Computed values

With r2SCAN+rVV10 on r2SCAN geometries, we obtain for one impact of a neutral 25 eV Ar atom on fluorinated monoclinic HfO2(-111), with 18.3 F per nm², after adding 3.1 HF per nm² (incident along the normal, on a line that passes 1.60 Å from F 2.5 Å below the top and 0.76 Å from F 3.6 Å below the top, slab at 0 K, at the moment of the greatest force on the projectile) (remark: not checked against measurements; one trajectory, not a mean) a potential energy with respect to the substrate at rest and the projectile at infinite separation of 8.83 eV.